XeF2 adsorbed on bare wurtzite ZnO(10-10), coverage 0.75 per nm², reacted: split into Xe (on Zn) and 2 × F (on Zn), 2 Xe-F bonds opened; r²SCAN+rVV10 (remark: not checked against measurements; other products may be lower); energy of reactive adsorption from the gas phase, negative for exothermic adsorption: -2.74 eV
bare m-HfO2(-111) with adsorbed SiI4, coverage 0.76 per nm², reacted: split into SiI3 (on Hf and O) and I (on Hf), 1 I-Si bond opened; RPBE-D3//r²SCAN+rVV10 (remark: not checked against measurements; other products may be lower); energy of reactive adsorption from the gas phase, negative for exothermic adsorption: -2.65 eV
GaMe3 adsorbed on α-cristobalite SiO2(101) with 4.9 Cl per nm², coverage 0.61 per nm², reacted: split into GaC2H6Cl (with Cl from the surface, unbound) and CH3 (on Si), 1 Ga-C bond opened; HSE06-D3//r²SCAN+rVV10 (remark: not checked against measurements; other products may be lower); energy of reactive adsorption from the gas phase, negative for exothermic adsorption: -1.25 eV
HNMe2 adsorbed on Ge(100)-(2×1), with one SH and one H on each dimer, and every SH on the same side of the row, coverage 0.78 per nm², reacted: C2H8N (with H from the surface, unbound); rev-vdW-DF2//r²SCAN+rVV10 (remark: not checked against measurements; other products may be lower); energy of reactive adsorption from the gas phase, negative for exothermic adsorption: -0.77 eV
NF3 adsorbed on silicon (100)-(2×1) terminated with one F per dimer atom, coverage 0.85 per nm², reacted: split into N (on Si) and 3 × F (on Si), 3 F-N bonds opened; HSE06-D3//r²SCAN+rVV10 (remark: not checked against measurements; other products may be lower); energy of reactive adsorption from the gas phase, negative for exothermic adsorption: -12.08 eV
GeH4 adsorbed on chlorinated rutile TiO2(110), with 2.6 terminal Cl and 2.6 bridging Cl per nm², coverage 0.87 per nm², reacted: split into GeH2 (on Cl and O) and H2 (unbound), 2 Ge-H bonds opened and 1 H-H bond formed; r²SCAN+rVV10 (remark: not checked against measurements; depends on the slab's thickness; other products may be lower); energy of reactive adsorption from the gas phase, negative for exothermic adsorption: -0.63 eV
SiMe3(NHSiMe3) adsorbed on bare bixbyite In2O3(111), coverage 0.56 per nm², reacted: split into Si2C5H16N (on O) and CH3 (on O), 1 Si-C bond opened; r²SCAN+rVV10 (remark: not checked against measurements; electrons probably enter the slab's conduction band, so it's sensitive to the cell and method; other products may be lower); energy of reactive adsorption from the gas phase, negative for exothermic adsorption: -2.12 eV
NH2/β-Si3N4(0001) with 6.0 nm⁻² Si–H and 6.0 nm⁻² NH, coverage 0.67 per nm², reacted: its N on 1 Si, H came loose from the slab, and in the surface 1 Si-H bond opened; r²SCAN+rVV10 (remark: not checked against measurements; other products may be lower); energy of reactive adsorption from the gas phase, negative for exothermic adsorption: -0.94 eV
trisilylamine adsorbed on bare AlN(10-10), coverage 1.08 per nm², reacted: split into Si3NH7 (on N) and 2 × H (on Al), 2 Si-H bonds opened; HSE06-D3//r²SCAN+rVV10 (remark: not checked against measurements; other products may be lower); energy of reactive adsorption from the gas phase, negative for exothermic adsorption: -5.76 eV
GaN(10-10) with one NH2 on each top Ga and one H on each top N, with adsorbed CF2, coverage 1.01 per nm², reacted: CH2NF2 (with NH2 from the surface, on Ga); RPBE-D3//r²SCAN+rVV10 (remark: not checked against measurements; other products may be lower); energy of reactive adsorption from the gas phase, negative for exothermic adsorption: -2.01 eV
NF3/GaAs(110) adsorption system with a bare substrate, coverage 0.74 per nm², reacted: split into NF (on As and Ga) and 2 × F (on Ga), 2 F-N bonds opened; r²SCAN+rVV10 (remark: this method missed its lab check; other products may be lower); energy of reactive adsorption from the gas phase, negative for exothermic adsorption: -3.96 eV
acetylacetone (enol) adsorbed on hydroxylated monoclinic ZrO2(001), with 7.5 bridging OH per nm², coverage 0.93 per nm², reacted: split into C5H7O2 (on Zr) and H (on O), 1 O-H bond opened; ωB97M-V//r²SCAN+rVV10 (remark: not checked against measurements; other products may be lower); energy of reactive adsorption from the gas phase, negative for exothermic adsorption: -1.40 eV